{"compound": "beta-Ga2O3", "space_group": "C2/m", "system": "Ba on Ga's site, tetrahedral Ga site, charge -1, no free-carrier scattering, 1e20 defects/cm³, averaged over directions", "method": "PBEsol (partly with r2SCAN force constants) + T-matrix and Boltzmann transport", "remark": "the same calculation in r2SCAN missed its lab check on dopants that give free carriers; the defect's scattering is probably a little low; probably a little high, from the phonon mesh", "reduction of the lattice thermal conductivity at 300 K [%]": 40, "added thermal resistivity at 300 K [m K/kW]": 40}
{"compound": "c-In₂O₃", "system": "Er substitutional on In, In(C2) site, q = +2, without phonon-carrier scattering, n_def = 1e20 cm⁻³", "method": "PBEsol (partly with r2SCAN force constants) + T-matrix and Boltzmann transport", "remark": "the same calculation in r2SCAN missed its lab check on dopants that give free carriers; the defect's scattering is probably a little low", "reduction of the lattice thermal conductivity at 300 K [%]": 19, "added thermal resistivity at 300 K [m K/kW]": 18}
{"compound": "Ge", "system": "substitutional I, q = +1, defect density 1×10²⁰ cm⁻³, without phonon-carrier scattering", "method": "HSE06 (partly with r2SCAN force constants) + T-matrix and Boltzmann transport", "remark": "the same calculation in r2SCAN missed its lab check on dopants that give free carriers; rough, as its electronic state depends on the k-points; the force constants are rough", "reduction of the lattice thermal conductivity at 300 K [%]": 57, "added thermal resistivity at 300 K [m K/kW]": 20}
{"compound": "zinc-blende BP", "system": "F substitutional on P, q = -1, S = 1/2, F relaxed off-site, no electron-phonon scattering, defect density 1e20 cm⁻³", "method": "HSE06 (partly with r2SCAN force constants) + T-matrix and Boltzmann transport", "remark": "the same calculation in r2SCAN missed its lab check on dopants that give free carriers; leaves out scattering by the defect's spin or reorientation; from a small supercell, whose images affect the defect strongly", "reduction of the lattice thermal conductivity at 300 K [%]": 70, "added thermal resistivity at 300 K [m K/kW]": 4.3}
{"compound": "ZnTe", "system": "Sn substitutional on Te, q = -2, defect density 1×10²⁰ cm⁻³, without phonon-carrier scattering", "method": "HSE06 (partly with r2SCAN force constants) + T-matrix and Boltzmann transport", "remark": "the same calculation in r2SCAN missed its lab check on dopants that give free carriers; the defect's scattering is probably a little low; the change in the bonds probably reaches beyond the atoms calculated", "reduction of the lattice thermal conductivity at 300 K [%]": 26, "added thermal resistivity at 300 K [m K/kW]": 20}
{"compound": "InN", "system": "Mo substitutional on In, charge state +3, free-carrier scattering neglected, defect concentration 1 × 10²⁰ cm⁻³, directionally averaged", "method": "PBEsol (partly with r2SCAN force constants) + T-matrix and Boltzmann transport", "remark": "the same calculation in r2SCAN missed its lab check on dopants that give free carriers; the defect's scattering is probably a little low; the change in the bonds probably reaches beyond the atoms calculated; from a small supercell, whose images affect the defect strongly; the host's gap nearly or wholly closes in this functional", "reduction of the lattice thermal conductivity at 300 K [%]": 55, "added thermal resistivity at 300 K [m K/kW]": 11}
{"compound": "ZnInGaO4", "space_group": "R3m", "system": "Ce on Ga's site, ordered model, charge +1, no free-carrier scattering, 1e20 defects/cm³, averaged over directions", "method": "r2SCAN + T-matrix and Boltzmann transport", "remark": "this method missed its lab check on dopants that give free carriers; the defect's scattering is probably a little low; the real, disordered material conducts heat much less well; probably a little high, from the phonon mesh", "reduction of the lattice thermal conductivity at 300 K [%]": 21, "added thermal resistivity at 300 K [m K/kW]": 11}
{"compound": "wurtzite GaN", "space_group": "P63mc", "system": "W on Ga's site, charge +1, 2 unpaired electrons, no free-carrier scattering, 1e20 defects/cm³, averaged over directions", "method": "r2SCAN + T-matrix and Boltzmann transport", "remark": "this method missed its lab check on dopants that give free carriers; the defect's scattering is probably a little low; leaves out scattering by the defect's spin or reorientation", "reduction of the lattice thermal conductivity at 300 K [%]": 60, "added thermal resistivity at 300 K [m K/kW]": 6.4}
{"compound": "AlSb", "space_group": "F-43m", "system": "interstitial Cu, charge +1, no free-carrier scattering, 1e20 defects/cm³", "method": "PBEsol (partly with r2SCAN force constants) + T-matrix and Boltzmann transport", "remark": "the same calculation in r2SCAN missed its lab check on dopants that give free carriers; the defect's scattering is probably a little low; rough, as an atom is too loosely held to be harmonic", "reduction of the lattice thermal conductivity at 300 K [%]": 41, "added thermal resistivity at 300 K [m K/kW]": 17}
{"compound": "InP", "system": "Au in an interstitial position, q = +1, defect density 1×10²⁰ cm⁻³, without phonon-carrier scattering", "method": "PBEsol (partly with r2SCAN force constants) + T-matrix and Boltzmann transport", "remark": "the same calculation in r2SCAN missed its lab check on dopants that give free carriers; the defect's scattering is probably a little low; rough, as an atom is too loosely held to be harmonic", "reduction of the lattice thermal conductivity at 300 K [%]": 75, "added thermal resistivity at 300 K [m K/kW]": 58}
{"compound": "MgO", "system": "Zr substitutional on Mg, q = +1, S = 1/2, n_def = 1 × 10²⁰ cm⁻³, no scattering by free electrons or holes", "method": "PBEsol (partly with r2SCAN force constants) + T-matrix and Boltzmann transport", "remark": "the same calculation in r2SCAN missed its lab check on dopants that give free carriers; the defect's scattering is probably a little low; leaves out scattering by the defect's spin or reorientation; sensitive to a small gap between the defect's levels", "reduction of the lattice thermal conductivity at 300 K [%]": 29, "added thermal resistivity at 300 K [m K/kW]": 7.6}
{"compound": "monoclinic ZrO2", "space_group": "P21/c", "system": "Zn on Zr's site, charge -2, no free-carrier scattering, 1e20 defects/cm³, averaged over directions", "method": "HSE06 (partly with r2SCAN force constants) + T-matrix and Boltzmann transport", "remark": "the same calculation in r2SCAN missed its lab check on dopants that give free carriers; the defect's scattering is probably a little low; the host's anharmonic force constants fit less well than usual", "reduction of the lattice thermal conductivity at 300 K [%]": 19}
{"compound": "GaAs", "system": "Ir substitutional on Ga, q = +1, S = 1/2, n_def = 1 × 10²⁰ cm⁻³, no scattering by free electrons or holes", "method": "HSE06 (partly with r2SCAN force constants) + T-matrix and Boltzmann transport", "remark": "the same calculation in r2SCAN missed its lab check on dopants that give free carriers; the defect's scattering is probably a little low; leaves out scattering by the defect's spin or reorientation; rough, as its electronic state depends on the k-points", "reduction of the lattice thermal conductivity at 300 K [%]": 67, "added thermal resistivity at 300 K [m K/kW]": 45}
{"compound": "GaSb", "system": "S substitutional on Sb, q = +1, defect density 1×10²⁰ cm⁻³, without phonon-carrier scattering", "method": "PBEsol (partly with r2SCAN force constants) + T-matrix and Boltzmann transport", "remark": "the same calculation in r2SCAN missed its lab check on dopants that give free carriers; the defect's scattering is probably a little low; the host's gap nearly or wholly closes in this functional", "reduction of the lattice thermal conductivity at 300 K [%]": 28, "added thermal resistivity at 300 K [m K/kW]": 13}
{"compound": "rutile SnO₂", "system": "Al substitutional on Sn, uncharged, 1 unpaired spin per defect, 1×10^20 defects per cm³, mean over directions", "method": "HSE06 (partly with r2SCAN force constants) + T-matrix and Boltzmann transport", "remark": "the same calculation in r2SCAN missed its lab check; leaves out scattering by the defect's spin or reorientation", "reduction of the lattice thermal conductivity at 300 K [%]": 31, "added thermal resistivity at 300 K [m K/kW]": 9.2}
{"compound": "AlN", "system": "Ni in an interstitial position, q = +1, S = 1/2, no electron-phonon scattering, defect density 1e20 cm⁻³, orientational average", "method": "r2SCAN + T-matrix and Boltzmann transport", "remark": "this method missed its lab check on dopants that give free carriers; the defect's scattering is probably a little low; leaves out scattering by the defect's spin or reorientation", "reduction of the lattice thermal conductivity at 300 K [%]": 67, "added thermal resistivity at 300 K [m K/kW]": 5.8}